With PBEsol, we obtain for ordered YAs0.5Sb0.5 (R-3m) a density of states within about 0.2 eV of the Fermi level of 0.155 states/eV per atom and a mean Fermi velocity of 7.184 10⁵ m/s. With HSE06, we obtain for Ge2Si (I4/mmm) a density of states within about 0.2 eV of the Fermi level of 0.362 states/eV per atom and a mean Fermi velocity of 13.88 10⁵ m/s. With PBEsol, we obtain for MgScZn (P4/nmm) a density of states within about 0.2 eV of the Fermi level of 0.714 states/eV per atom, a shear modulus (Hill average) of 40.53 GPa, a Young's modulus (Hill average) of 98.64 GPa, an elastic constant C11 of 93.45 GPa, an elastic constant C12 of 37.32 GPa and an elastic constant C13 of 43.42 GPa. With r2SCAN, we obtain for PtZn2Al (P6_3/mmc) a density of states within about 0.2 eV of the Fermi level of 0.212 states/eV per atom.